Calculated properties

HfSiO4 (space group I41/amd), P on Si's site next to Si on Hf's site, charge 0, spin 1/2, about C1 symmetry, nucleus: O with 2 Si at 1.66 to 1.77 Å and 1 Hf at 2.29 Å, 1.77 Å from the atom with the most spin / r2SCAN on HSE06 geometries (remark: in a test radical the isotropic part was over 25% off the all-electron value) / ¹⁷O isotropic hyperfine coupling constant: -83.3 MHz / electron–nuclear dipolar coupling constant T for ¹⁷O (A∥ = A$_{iso}$ + 2T): -8.11 MHz
hafnium zirconate (space group Pc), complex formed by Mg replacing Hf and Ti replacing Hf, polar orthorhombic phase, Hf and Zr in alternate (001) planes, charge -1, spin 1/2, about C1 symmetry, nucleus: O with 1 Ti at 1.78 Å, 1 Zr at 2.22 Å and 1 Mg at 2.34 Å, 2.71 Å from the atom with the most spin / DD-PBE0 on HSE06 geometries (remark: this charge is never the stable one) / ¹⁷O isotropic hyperfine coupling constant: -5.05 MHz / electron–nuclear dipolar coupling constant T for ¹⁷O (A∥ = A$_{iso}$ + 2T): -4.83 MHz / ¹⁷O C$_Q$: -0.84 MHz / spin density integrated over the atom's Voronoi cell: 0.026 electrons
θ-Al2O3 (space group C2/m), F on O's site next to interstitial H, charge -1, spin 1/2, on the O site with 3 Al at a mean 1.83 Å, about C1 symmetry, nucleus: O with 3 Al at 1.78 to 1.85 Å, 3.37 Å from the atom with the most spin / PBEsol on HSE06 geometries (remark: this charge is never the stable one) / ¹⁷O isotropic hyperfine coupling constant: -80.5 MHz / electron–nuclear dipolar coupling constant T for ¹⁷O (A∥ = A$_{iso}$ + 2T): -4.25 MHz / ¹⁷O C$_Q$: 2.96 MHz / spin density integrated over the atom's Voronoi cell: 0.050 electrons
rutile (titania), Co replacing Ti, charge +2, spin 3/2, about Cs symmetry, nucleus: O with 3 Ti at 1.93 to 2.01 Å, 2.78 Å from the atom with the most spin / HSE (remark: a lower, rearranged state exists) / ¹⁷O isotropic hyperfine coupling constant: -3.14 MHz / electron–nuclear dipolar coupling constant T for ¹⁷O (A∥ = A$_{iso}$ + 2T): 1.25 MHz / ¹⁷O C$_Q$: 1.97 MHz / quadrupolar asymmetry parameter η$_Q$: 0.69 / spin density integrated over the atom's Voronoi cell: 0.039 electrons / local s-channel spin population (PAW-sphere projection): 0.001 electrons
baddeleyite-type hafnium dioxide, complex formed by Si replacing Hf and Sn replacing Hf, charge -1, spin 1/2, about C1 symmetry, nucleus: O with 1 Si at 1.67 Å and 2 Hf at 2.35 to 2.45 Å, 2.86 Å from the atom with the most spin / HSE (remark: this charge is never the stable one) / ¹⁷O isotropic hyperfine coupling constant: -52.9 MHz / electron–nuclear dipolar coupling constant T for ¹⁷O (A∥ = A$_{iso}$ + 2T): -4.55 MHz / ¹⁷O C$_Q$: -5.42 MHz / quadrupolar asymmetry parameter η$_Q$: 0.25 / spin density integrated over the atom's Voronoi cell: 0.050 electrons / local s-channel spin population (PAW-sphere projection): 0.006 electrons
cubic magnesia (space group Fm$\bar{3}$m), Hg replacing Mg, charge -1, spin 1/2, about Oh symmetry, nucleus: O with 6 Mg at 2.10 to 2.11 Å, 3.64 Å from the atom with the most spin, mean of 8 alike / r2SCAN on HSE06 geometries (remark: in a test radical the isotropic part was over 25% off the all-electron value) / ¹⁷O isotropic hyperfine coupling constant: -6.21 MHz / electron–nuclear dipolar coupling constant T for ¹⁷O (A∥ = A$_{iso}$ + 2T): -0.27 MHz
cubic Y2O3 (space group Ia-3), Co on Y's site, charge -2, spin 1, on the Y site with 6 O at a mean 2.28 Å, about C1 symmetry, nucleus: O with 1 Co at 2.01 Å and 3 Y at 2.23 to 2.30 Å, 2.01 Å from the atom with the most spin / r2SCAN on HSE06 geometries (remark: in a test radical the isotropic part was over 25% off the all-electron value) / ¹⁷O isotropic hyperfine coupling constant: -5.19 MHz / electron–nuclear dipolar coupling constant T for ¹⁷O (A∥ = A$_{iso}$ + 2T): 1.42 MHz
rutile stannic oxide (space group P4$_2$/mnm), Ag replacing Sn, charge -1, spin 1, about D2h symmetry, nucleus: O with 2 Sn at 2.02 Å and 1 Ag at 2.12 Å, 2.12 Å from the atom with the most spin, mean of 2 alike / r2SCAN on HSE06 geometries (remark: in a test radical the isotropic part was over 25% off the all-electron value) / ¹⁷O isotropic hyperfine coupling constant: -50.1 MHz / electron–nuclear dipolar coupling constant T for ¹⁷O (A∥ = A$_{iso}$ + 2T): -12.3 MHz
beta-gallia (space group C2/m), Rh replacing Ga, charge +2, spin 1, on the Ga site with 6 O at a mean 2.00 Å, about Cs symmetry, nucleus: O with 3 Ga at 1.93 to 2.18 Å and 1 Rh at 1.94 Å, 1.94 Å from the atom with the most spin / DD-PBE0 on HSE06 geometries / ¹⁷O isotropic hyperfine coupling constant: -2.27 MHz / electron–nuclear dipolar coupling constant T for ¹⁷O (A∥ = A$_{iso}$ + 2T): 3.82 MHz / ¹⁷O C$_Q$: -4.51 MHz / spin density integrated over the atom's Voronoi cell: 0.061 electrons
bixbyite indium sesquioxide, complex formed by Ga replacing In and Mg replacing In, charge 0, spin 1/2, on the In site with 6 O at a mean 2.18 Å and the In site with 6 O at a mean 2.19 Å, about C1 symmetry, nucleus: O with 1 Ga at 2.15 Å, 1 Mg at 2.15 Å and 1 In at 2.33 Å, with the most spin / PBEsol on HSE06 geometries (remark: a lower, rearranged state exists) / ¹⁷O isotropic hyperfine coupling constant: -27.4 MHz / electron–nuclear dipolar coupling constant T for ¹⁷O (A∥ = A$_{iso}$ + 2T): -81.4 MHz / ¹⁷O C$_Q$: -8.52 MHz / spin density integrated over the atom's Voronoi cell: 0.555 electrons
baddeleyite (zirconium oxide), complex formed by C replacing O and N replacing O, charge 0, spin 1/2, on the O site with 4 Zr at a mean 2.21 Å and the O site with 3 Zr at a mean 2.09 Å, about C1 symmetry, nucleus: O with 4 Zr at 2.12 to 2.28 Å, 3.4 Å from the atom with the most spin / PBEsol on HSE06 geometries (remark: this charge is never the stable one) / ¹⁷O isotropic hyperfine coupling constant: -7.01 MHz / electron–nuclear dipolar coupling constant T for ¹⁷O (A∥ = A$_{iso}$ + 2T): -2.34 MHz / ¹⁷O C$_Q$: -0.96 MHz / spin density integrated over the atom's Voronoi cell: 0.019 electrons
hexagonal lanthanum(III) oxide, complex formed by Hf replacing La and an O monovacancy, charge -2, spin 3/2, on the O site with 4 La at a mean 2.39 Å, about C3v symmetry, nucleus: O with 1 Hf at 2.02 Å and 3 La at 2.43 to 2.67 Å, 2.67 Å from the atom with the most spin, mean of 3 alike / r2SCAN on HSE06 geometries (remark: the ground state is unsure; in a test radical the isotropic part was over 25% off the all-electron value) / ¹⁷O isotropic hyperfine coupling constant: -3.54 MHz / electron–nuclear dipolar coupling constant T for ¹⁷O (A∥ = A$_{iso}$ + 2T): -1.16 MHz
wurtzite zinc(II) oxide (space group P6$_3$mc), complex formed by Cu replacing Zn and Mg replacing Zn, charge +1, spin 1, about C1 symmetry, nucleus: O with 1 Cu at 1.90 Å and 3 Zn at 2.04 to 2.05 Å, 1.9 Å from the atom with the most spin / HSE / ¹⁷O isotropic hyperfine coupling constant: -23.4 MHz / electron–nuclear dipolar coupling constant T for ¹⁷O (A∥ = A$_{iso}$ + 2T): -21.0 MHz / ¹⁷O C$_Q$: -5.50 MHz / quadrupolar asymmetry parameter η$_Q$: 0.09 / spin density integrated over the atom's Voronoi cell: 0.273 electrons / local s-channel spin population (PAW-sphere projection): 0.008 electrons
tetragonal zirconium orthosilicate (space group I4$_1$/amd), complex formed by F replacing O and P replacing Si, charge -1, spin 1/2, about C1 symmetry, nucleus: O with 1 P at 1.65 Å and 2 Zr at 2.18 to 2.24 Å, 4.21 Å from the atom with the most spin / DD-PBE0 on HSE06 geometries (remark: this charge is never the stable one) / ¹⁷O isotropic hyperfine coupling constant: -22.3 MHz / electron–nuclear dipolar coupling constant T for ¹⁷O (A∥ = A$_{iso}$ + 2T): -1.96 MHz / ¹⁷O C$_Q$: -4.87 MHz / spin density integrated over the atom's Voronoi cell: 0.014 electrons
tetragonal strontium titanium oxide (space group I4/mcm), Mo replacing Ti, charge 0, spin 1, about C4h symmetry, nucleus: O with 1 Mo at 1.96 Å, 1 Ti at 1.97 Å and 2 Sr at 2.70 to 2.71 Å, 1.96 Å from the atom with the most spin, mean of 4 alike / PBEsol on HSE06 geometries (remark: some of the distortion may be the host's own) / ¹⁷O isotropic hyperfine coupling constant: 1.57 MHz / electron–nuclear dipolar coupling constant T for ¹⁷O (A∥ = A$_{iso}$ + 2T): -2.41 MHz / ¹⁷O C$_Q$: -0.76 MHz / spin density integrated over the atom's Voronoi cell: 0.037 electrons
zinc-blende gallium(III) arsenide (space group F$\bar{4}$3m), complex formed by O replacing As and Si replacing Ga, charge +1, spin 1/2, about C1 symmetry, nucleus: O with 1 Si at 1.62 Å and 1 Ga at 1.98 Å, part of the defect, 3.08 Å from the atom with the most spin / DD-PBE0 on HSE06 geometries (remark: this charge is never the stable one) / ¹⁷O isotropic hyperfine coupling constant: -88.1 MHz / electron–nuclear dipolar coupling constant T for ¹⁷O (A∥ = A$_{iso}$ + 2T): -4.36 MHz / ¹⁷O C$_Q$: -5.60 MHz / spin density integrated over the atom's Voronoi cell: 0.072 electrons